Calculated properties

* ordered Si<sub>0.5</sub>Ge<sub>0.5</sub> (P6<sub>3</sub>/mmc, No. 194), -2.4% [11-20] uniaxial strain: PBEsol lowest optical phonon at the zone centre (negative if imaginary) 57.86 cm⁻¹
* FeCoNi2 (R-3m), -1.5% biaxial strain in the (0001) plane, other dimensions held: r²SCAN net magnetic moment 1.46 μB per atom
* Ge<sub>2</sub>Bi<sub>2</sub>Te<sub>5</sub> (Cm, No. 8): HSE06@PBE calculated band gap 0.41 eV
* MnCoAs (P4/nmm, No. 129): AM05 net magnetic moment 1.03 μB per atom